Simulation summary

| compound | system | functional | remark | harmonic O-H stretch wavenumber [cm-1] | O-H bond length [Å] | Bader charge of H [e] |
|---|---|---|---|---|---|---|
| interstitial H in amorphous InGaZnO4 of low density (5.24 g/cm³) | charge +1, as a hydroxyl whose O is bonded to Zn at 1.95 Å, Zn at 2.07 Å, In at 2.35 Å, with the next O 2.64 Å from H | DFT (r2SCAN) | a learned potential made the glass; this method's wavenumbers just missed their lab check | 3715 | 0.969 | 0.59 |